First-principles data

a-InGaZnO4, O atom (bonded to 2 In, 1 Ga and 1 Zn; 3.34 Å from the defect) at an O vacancy holding one H (charge +1; as H on metal; the missing O was bonded to 1 In, 1 Ga and 1 Zn; nearest metals Ga at 2.0 Å, In at 2.3 Å, Zn at 2.5 Å, Ga at 2.8 Å and Ga at 3.2 Å) / r2SCAN (remark: not checked against measurements; a learned potential made the glass; without the cell's charged background, about 0.2 eV higher per unit of positive charge; with the core hole its sign may differ) / initial-state O 1s binding-energy shift (relative to its element's mean in the defect-free film) 0.07 eV / initial-state O 1s binding-energy shift (relative to the same atom without the defect) 0.17 eV
MoI* + * → Mo* + I* on Mo(111), with * a surface site / r2SCAN+rVV10//rev-vdW-DF2 (remark: this method puts whole depositions too far uphill) / reaction energy (each species adsorbed separately) -0.10 eV
the reaction CH2CHCCH* → CHCHCCH* + H* on Cu(111) / rev-vdW-DF2 (remark: this method missed its lab check) / activation barrier from the adsorbed reactant 1.28 eV / energy of the transition state relative to the gas-phase reactant -0.15 eV
dissociative ionization of gas-phase MoOCl4 by electron impact to give MoCl4⁺ + O + 2e⁻ / B2GP-PLYP-D3(BJ)//ωB97X-D3(BJ) (remark: not checked against measurements) / thermochemical threshold energy at 0 K 13.68 eV
Al(CH3)3I(ads) + TiI3(ads) → Al(CH3)2I(ads) + Ti(CH3)I3(ads) on Al-terminated γ-TiAl(110) / RPBE//rev-vdW-DF2 (remark: the saddle is only one stage's, and another may be higher; a lower minimum lies just before the saddle; DFT didn't follow the whole path; a reactant or product has no intact minimum) / activation barrier from the separately adsorbed reactants 0.44 eV
adsorbed layer of atomic carbon on MoSi2(110) (tetragonal phase, Mo/Si-terminated), 1.25 nm² cell / r2SCAN+rVV10//rev-vdW-DF2 (remark: not checked against measurements; lies above a mixture of thinner and denser layers in rev-vdW-DF2) / mean formation energy per adsorbate (4.8 per nm², against CH4(g) and H2(g)) 2.09 eV
interstitial H near Si3N4 on polar GaN faces, 5.4 Å into the GaN from interface 2, the N face, (000-1), of GaN against Si3N4, bonded to 1 Ga + 1 N at charge +1, bonded to 3 Ga at charge -1 / r2SCAN (remark: one site in one model; the H stays a proton, with its electrons on the stack's own atoms; the same calculation in HSE06 missed its lab check) / effective correlation energy U (charge 0) -1.31 eV
CaF2-type cobalt disilicide, Fe_Co / PBEsol (remark: not checked against measurements) / relaxation volume 0.6 Å³ / slope of the formation energy with tensile biaxial strain in the (001) plane -6 meV/% / slope of the formation energy with tensile strain under uniaxial stress along [100] -2 meV/%
aluminum nitride, V_N-Ga_Al complex, charge -1 / r2SCAN (remark: such values missed their lab check, which had only other elements) / initial-state Al 2p binding-energy shift from the perfect crystal (one atom 2.1 Å from the defect's centre) 0.07 eV / initial-state Al 2p binding-energy shift from the perfect crystal (mean over 2 atoms 2.4 Å from the defect's centre) -0.27 eV / initial-state Al 2p binding-energy shift from the perfect crystal (mean over 2 atoms 3.2 Å from the defect's centre, the lower in value of 2 sorts there) -0.55 eV / initial-state Al 2p binding-energy shift from the perfect crystal (mean over 2 atoms 3.2 Å from the defect's centre, the higher in value of 2 sorts there) -0.44 eV / initial-state Al 2p binding-energy shift from the perfect crystal (one atom 3.9 Å from the defect's centre) -0.41 eV / initial-state Al 2p binding-energy shift from the perfect crystal (one atom 4.0 Å from the defect's centre) -0.71 eV
amorphous SiO2 with 4.1 OH per nm², reaction [CH3O3S]* + MoCl5 → Cl* + [CH3O3S]MoCl4 at a full inhibitor layer of methanesulfonic acid (bound by MeSO3H + OH* → CH3SO3* + H2O; 3.4 per nm²), less one molecule per cell,, 1.45 nm² cell, gas at 10 Pa / transition-state theory on r2SCAN+rVV10 (remark: not checked against measurements; a higher saddle may lie on the way; from a constrained structure, not a true saddle; one patch of a glass that a learned potential made; the slab has a lower form; with estimated vibrations) / Arrhenius activation energy of the reaction from the adsorbed state (400 °C) 1.41 eV / log10 of the prefactor of the reaction from the adsorbed state in s⁻¹ (400 °C) 13.2 / log10 of the rate constant of the reaction from the adsorbed state in s⁻¹ (400 °C) 2.6 / log10 of the reverse rate constant in s⁻¹ (400 °C) 7.8 / log10 of the reaction probability per collision (400 °C) -8.6
adsorbed W(CO)6 on bare Ir(111), coverage 0.98 per nm², reacted: split into WC4O4 (on Ir) and 2 × CO (on Ir), 2 W-C bonds opened / rev-vdW-DF2 (remark: the same calculation in r2SCAN+rVV10 missed its lab check; other products may be lower) / reactive adsorption energy from the gas (negative if exothermic) -3.88 eV
the gas-phase dissociative electron attachment e⁻ + InHEt → InEt + H⁻ / PBE0-D3(BJ)//ωB97X-D3(BJ) (remark: not checked against measurements) / thermochemical threshold energy at 0 K 0.85 eV
amorphous In-Zn oxide (In:Zn = 1:3), H atom (neighbours Zn at 1.62 Å (which has 3 O), Zn at 1.76 Å (3 O), In at 2.20 Å (5 O); nearest O at 2.49 and 2.53 Å) at interstitial H (charge -1; as H on metal; nearest metals Zn at 1.6 Å, Zn at 1.8 Å, In at 2.2 Å, Zn at 2.6 Å and Zn at 3.4 Å) / HSE06 on r2SCAN geometries (remark: such values missed their lab check, which had only other elements; a learned potential made the glass; usually not the lowest form at this charge; includes a lasting rearrangement of the glass) / quadrupole coupling C_Q of ²H 0.066 MHz / field-gradient asymmetry η 0.54
non-crystalline In-Ga oxide of metal composition In:Ga = 1:2, In atom (neighbours O at 2.03, 2.07, 2.09 and 2.13 Å; nearest metal Ga at 3.00 Å; 2.09 Å from the defect) at an O vacancy (charge +1; the missing O was bonded to 2 In and 2 Ga; nearest metals Ga at 1.8 Å, In at 2.1 Å, In at 2.2 Å, Ga at 2.5 Å and Ga at 3.8 Å) / r2SCAN (remark: not checked against measurements; a learned potential made the glass; this method's Ga and In couplings were 30 to 70% too small in two measured radicals; the isotropic part lacks core polarization; this form is never the stable one in HSE06) / isotropic ¹¹⁵In hyperfine coupling 297 MHz / principal ¹¹⁵In hyperfine value (smallest in size) 274 MHz / principal ¹¹⁵In hyperfine value (middle in size) 282 MHz / principal ¹¹⁵In hyperfine value (largest in size) 335 MHz
SiO2 on the polar faces of 4H-SiC (model 4), O atom (bonded to 2 Si at 1.64 to 1.65 Å with an angle of 130°; 2.8 Å from the defect's centre; 0.8 Å into the amorphous SiO2 from the interface at the Si face (0001) of 4H-SiC) at a C dangling bond (backed by three C, a C on a Si site of the top layer) with added OH (charge 0; 0.2 Å into the amorphous SiO2 from the interface at the Si face (0001) of 4H-SiC) in a stack / r2SCAN ΔSCF on HSE06 geometries (remark: atoms' shifts narrowly missed their lab check; one small model of the interface) / core-level O 1s binding-energy shift (relative to the same atom without the defect) 0.15 eV
surface reaction CH3CHCHC_ads → CH3CCHC_ads + H_ads on single-crystal Ru(10-11) / harmonic transition-state theory on rev-vdW-DF2 (remark: this method missed its lab check on barriers) / log10 of the forward rate constant in s⁻¹ (200 °C) 11.1 / log10 of the forward rate constant in s⁻¹ (300 °C) 11.4 / log10 of the forward rate constant in s⁻¹ (400 °C) 11.7 / log10 of the backward rate constant in s⁻¹ (300 °C, per site at unit coverages) 7.2
interstitial H in amorphous In-Ga oxide (In:Ga = 1:5), mean over sites, Fermi level at the conduction band minimum, against ½H2 / DD-PBE0 (remark: a learned potential made the glass; not checked against measurements) / formation energy (charge +1) 0.29 eV / formation energy (charge -1, counting only the hydride at -1) 0.32 eV
the gas-phase ion-pair formation e⁻ + WO2Br2 → WO2Br⁺ + Br⁻ + e⁻ / r2SCAN-D4//ωB97X-D3(BJ) (remark: not checked against measurements) / thermochemical threshold energy at 0 K 10.05 eV
NH3 on the mixed hafnium/nitrogen-terminated HfN (100) surface / rev-vdW-DF2 (remark: this method missed its lab check; the program warned about an electronic state) / adsorption energy (negative if bound) -1.07 eV
an O vacancy near the interface of amorphous Al2O3 on amorphous InGaZnO4, 6.4 Å into the amorphous InGaZnO4 from interface 1, total charge 0, reaction: the O vacancy + H2 → 2 H on its cations / r2SCAN + transition-state theory with a kT/h prefactor (remark: one path at one site in one model; an end point may not be fully relaxed; more than one step, with one saddle converged; not checked against measurements) / log10 of the zero-point-corrected forward rate per second (at 125 °C) -4.8 / log10 of the zero-point-corrected forward rate per second (at 400 °C) 2.7
dissociative electron attachment to gas-phase ReOF3 yielding F⁻ and ReOF2 / PBE0-D3(BJ)//ωB97X-D3(BJ) (remark: not checked against measurements) / thermochemical threshold energy at 0 K 0.89 eV
[Ti(C5H7NO4)(OH)2(H2O)](aq), distorted octahedral, singlet, ligand bound by 1 amine N and 2 carboxyl O; ligand, in any protonation state: L-glutamate / B3LYP-D4/C-PCM with no outer waters / O-H bond length of the most positive H 0.971 Å / zero-point energy 479.1 kJ/mol / coordination number of Ti 6
gaseous WCl4(NH2), name: amidotetrachlorotungsten / ωB97M-V without VV10//ωB97X-D3(BJ) (remark: not checked against measurements) / mean static electronic polarizability 17.3 Å³
a Si dangling bond (backed by three Si) near the interface of HfSiO4 on Si(001), 0.6 Å into the Si from interface 1, the upper (001) face of Si against HfSiO4, total charge 0, reaction: Si• + H2O → Si-OH + H / RPBE (remark: one path at one site in one model; the released atom ends up bonded, not free; an end point may not be fully relaxed; more than one step, with one saddle converged; not checked against measurements) / energy of the transition state relative to the neutral dangling bond alone and H2O in the gas 1.03 eV